Simulation summary

Calculations on the (001) facet of zirconium tantalum silicide (ZrTaSi) [I4/mmm] (film 21.9 angstroms in thickness) with hybrid DFT (HSE06) (remark: doubtful: it includes the strain energy of another functional's geometry) yield an E_surf of 1.9 J m-2. With DFT (LDA), we obtain for F substituting for O (1-fold site) in VMoO5 [P4/n] (10% F) a net μ_spin per cell of 2.906 μB and a largest local magnetic moment (spin contribution) of 1.663 μB. Calculations on ordered Ti2TaMo0.5W0.5Al8 [Pm] with DFT (r2SCAN) (remark: doubtful: the cells may differ in a second way, such as a distortion that only some of them made, so their differences needn't come from the stated change) yield an average distance from each atom to its closest neighbor of 2.678 Å. With DFT (PBEsol), we obtain for V_Ga[0] (4-fold site) in Ca2Ir4ZnGa3 intermetallic [P-4m2] (supercell of 30 atoms) an electronic DOS in a window of about ±0.4 eV centered on the Fermi energy of 0.561 states/eV per atom.